clean TiN(100) surface, bis(cyclopentadienyl)ruthenium adsorbed on a full inhibitor layer of butylphosphonic acid (bound by BuPO3H2 → PC4H10O3* + ½ H2; 5.6 per nm²), 1.78 nm² supercell, gas pressure 10 Pa by transition-state theory on optB88-vdW//r²SCAN+rVV10 (remark: not checked against measurements; its electronic state is in doubt; with estimated vibrations) => log10 θeq of the intact molecule at 250 °C, neglecting reactions -7.7
D513 Cu2Al3(11-20) with a flat, clean surface, 142 Å² surface cell by PBEsol + Boltzmann transport (remark: the same calculation in r2SCAN missed its lab check on pure metals) => 1 - p (0 for a specular surface) 0.276, resistivity size-effect coefficient per surface, Δρ × t, thick-film limit, average over current directions 7.44 μΩ cm nm, dρ/d(1/t) per surface in the thick-film limit, J ∥ [0001] 10.30 μΩ cm nm, dρ/d(1/t) per surface in the thick-film limit, J ∥ [11̄00] 4.53 μΩ cm nm, unrelaxed 1 − p, with p the Fuchs specularity parameter (0 for specular reflection) 0.258, Δρ·d per surface, thick-film limit, p = 0 26.91 μΩ cm nm
H₂S on non-crystalline SiO₂ with 2.1 O–SiMe3 and 2.1 OH per nm², associative (non-dissociative) adsorption at 0.69 nm⁻² by r²SCAN+rVV10 (remark: one small patch, and a learned potential made the glass; the surface is metastable, as it has a lower form) => Bader net charge on the adsorbed molecule or its fragments 0.00 e, VL shift upon adsorption 0.22 eV
amorphous In-Ga-O with In:Ga = 2:1, In atom (neighbours O at 2.00, 2.07, 2.12, 2.15, 2.34 and 2.45 Å; nearest metal In at 2.96 Å; 5.21 Å from the defect) at an O vacancy (charge +1; the missing O was bonded to 2 In and 1 Ga; nearest metals Ga at 1.8 Å, In at 2.2 Å, In at 2.6 Å, In at 3.2 Å and In at 3.4 Å) by r2SCAN (remark: not checked against measurements; a learned potential made the glass; it may ionize in a larger cell; this method's Ga and In couplings were 30 to 70% too small in two measured radicals; the isotropic part lacks core polarization; this form is never the stable one in HSE06) => isotropic hyperfine constant A_iso of ¹¹⁵In 113 MHz, ¹¹⁵In A-tensor principal value (smallest by absolute value) 110 MHz, ¹¹⁵In A-tensor principal value (middle by absolute value) 111 MHz, ¹¹⁵In HFCC (largest-magnitude principal component) 119 MHz
single Co impurity atom in a borosilicate glass of composition four B to 15 Si, defect charge +1, energetically preferred site of each cell, arithmetic mean over cells by r2SCAN (remark: this method missed its lab check; the glass is a bond-switching model) => distance from Co to its nearest neighbor 1.98 Å
gas-phase dissociative electron attachment e⁻ + 1,4-C6H4F2 → C6H4F (SMILES Fc1cc[c]cc1) + F⁻, parent molecule: 1,4-difluorobenzene by CCSD(T)//ωB97X-D3(BJ) (remark: not checked against measurements) => thermodynamic threshold energy at 0 K 2.05 eV
pair of neutral C and W atoms in vacuum, lowest potential curve found, separated-atom asymptote set to zero by scalar-relativistic LDA (remark: not checked against measurements; lacks spin-orbit coupling, which matters here) => pair potential V(r) at r = 0.8 Å 119.7 eV, pair potential V(r) at r = 0.9 Å 67.46 eV, pair potential V(r) at r = 1 Å 36.64 eV, pair potential V(r) at r = 1.1 Å 18.35 eV, pair potential V(r) at r = 1.2 Å 7.198 eV, pair potential V(r) at r = 1.3 Å 0.411 eV
polar orthorhombic (Pca21) ZrO2 with Al on 12.5% of the cation sites and Nb on 12.5% of the cation sites, stress-free, one quasi-random Zr24Al4Nb4O64 cell, single domain, axis 1 the long one and 3 along the polarization as counted from fluorite by r2SCAN (remark: not checked against measurements) => C44 67 GPa, C55 33 GPa, C66 73 GPa
clean Si(100)-p(2×2) surface with asymmetric dimers, C atom (in C2H6N; bonded to 3 H and N; one of 2 alike) of reacted Ta(NMe2)5 (split into C6H18N3Ta (on Si) and 2 × C2H6N (on Si)), surface concentration Γ = 0.85 nm⁻² by r²SCAN on r²SCAN+rVV10 geometries (remark: other products may be lower) => C Bader charge (ground state) 0.33 e, Bader charge on core-ionised C, counting the hole's positive charge -0.77 e, ΔN_Bader of the adsorbate (core-hole state minus ground state, overestimates charge transfer) 0.14, initial-state C 1s CLS range over like atoms (max − min) 0.29 eV
isolated Cu adatom on strained Ir(111) (in-plane εxx = εyy = −3%) by transition-state theory on r²SCAN+rVV10 (remark: not checked against measurements; only a scale, as the barrier is under 3 kT) => adatom hop rate per path along the easy diffusion direction at 400 °C 1.6e+11 s⁻¹
gaseous AlMe2(NHtBu) by PBE0-D3(BJ) => R(Al-C), central atom-ligand 1.956 Å, R(Al-N), central atom-ligand 1.779 Å, intrinsic atomic orbital (IAO) charge of the central Al atom 1.13 e, q(Al) of the central atom from Bader analysis 2.33 e
hydroxylated wurtzite ZnO(0001), with 5.6 bridging OH per nm², reaction Hf(NMe2)4 → Hf(NMe2)3* + NMe2* (with further changes of bonds; Hf(NMe2)4 = tetrakis(dimethylamido)hafnium), 1.08 nm² cell, gas at 10 Pa by transition-state theory on HSE06-D3(BJ)//r²SCAN+rVV10 (remark: r2SCAN+rVV10 missed its lab check on sticking probabilities; crowded by its periodic images; includes a rearrangement of the surface; the polar slab has an unscreened field; the saddle may be that of another motion; with estimated vibrations) => activation energy of the reaction from the adsorbed state, from the local Arrhenius slope at 250 °C 0.38 eV, log10 of the forward rate constant from the adsorbed state (s⁻¹) at 250 °C 8.7